| Crystal | System | Functional | Remark | Zn 2p BE shift vs. mean Zn BE of the defect-free film [eV] |
|---|---|---|---|---|
| a-InGaZnO4 at a low density of 5.24 g/cm³ | Zn atom (neighbours O at 1.85, 1.92, 2.02 and 2.19 Å; nearest metal Zn at 2.76 Å; 2.3 Å from the defect) at an O vacancy (charge +2; the missing O was bonded to 2 In and 2 Zn; nearest metals In at 2.0 Å, Zn at 2.2 Å, Zn at 2.3 Å, Ga at 3.4 Å and Ga at 3.8 Å) | r2SCAN ΔSCF | not checked against measurements; a learned potential made the glass; includes a lasting rearrangement of the glass; without the cell's charged background, about 0.2 eV higher per unit of positive charge | 0.82 |